Simulation summary

formula; case; functional; remark; result
reaction Ru(dmbd)(CO)3* → Ru(CH3C(CH)C(CH2)CH3)(CO)3* + H* on Ru(10-11); dmbd: 2,3-dimethylbutadiene; rev-vdW-DF2; "this method missed its lab check; it probably has a faster way to split"; "forward barrier Ea,fwd, referenced to the adsorbed reactant 0.30 eV; apparent activation energy relative to the gas-phase reactant -4.13 eV"
dissociation of adsorbed CH3I into adsorbed CH3 and I on Mo(111); -; r2SCAN+rVV10//rev-vdW-DF2; the same calculation in rev-vdW-DF2 missed its lab check; "forward barrier Ea,fwd, referenced to the adsorbed reactant 0.06 eV; apparent activation energy relative to the gas-phase reactant -1.27 eV"
CHC(CH)CH* → CHCCH* + CH* on hex. MoSi2(10-11) (Si-term.); -; r2SCAN+rVV10//rev-vdW-DF2; "the same calculation in rev-vdW-DF2 missed its lab check; the surface itself rearranges"; forward barrier Ea,fwd, referenced to the adsorbed reactant 1.48 eV
decomposition of surface-bound Ir(cyclo-CH2CHCHCHCHCH) to adsorbed Ir and adsorbed cyclo-CH2CHCHCHCHCH on iridium (111); -; optB88-vdW//rev-vdW-DF2; the same calculation in rev-vdW-DF2 missed its lab check; forward barrier Ea,fwd, referenced to the adsorbed reactant 0.78 eV
*N(CH3)2 → *CH3NCH2 + *H on the Ni/Si-terminated NiSi(111) facet; -; rev-vdW-DF2; this method missed its lab check; forward barrier Ea,fwd, referenced to the adsorbed reactant 0.92 eV
cleavage reaction N2H4(a) → 2 NH2(a) on the NH-covered Rh(111) facet (4.0 NH per square nanometre); lateral cell area: 1.01 nm²; rev-vdW-DF2; this method missed its lab check on clean surfaces' barriers; "forward barrier Ea,fwd, referenced to the adsorbed reactant 0.43 eV; reverse activation energy relative to the separately adsorbed products 1.61 eV; coverage-induced shift of the transition-state energy from its clean-surface value, both relative to the gas phase 0.40 eV"
reaction Si(CH3)(OC(CH3)(CHC(CH3)(O)))* → acac* + SiCH3* on Ni(111); acac: acetylacetonate; rev-vdW-DF2; "this method missed its lab check; the saddle has no imaginary mode on a rigid slab"; forward barrier Ea,fwd, referenced to the adsorbed reactant 0.69 eV